{"compound": "MnBiNbO5", "space_group": "P1", "method": "PBEsol", "largest on-site spin moment [μ_B]": 4.103}
{"compound": "(1 1 0)-oriented Zr4Cu3 surface", "space_group": "I4/mmm", "system": "t_film = 11.4 Å", "method": "PBEsol", "surface energy [J/m²]": 1.84}
{"compound": "Mg3Rh2NiIn3", "space_group": "P-62m", "method": "r2SCAN", "a [Å]": 7.575, "unit-cell parameter c [Å]": 3.148, "mass density [g/cm³]": 7.237, "nearest-neighbor distance averaged over all atoms [Å]": 2.722, "smallest interatomic separation [Å]": 2.630}
{"compound": "tetragonal silver thiogallate", "system": "Pt_Ag center, 12.5% Pt substitution", "method": "r2SCAN", "net spin magnetic moment per cell [μ_B]": 0.998, "largest on-site spin moment [μ_B]": 0.534}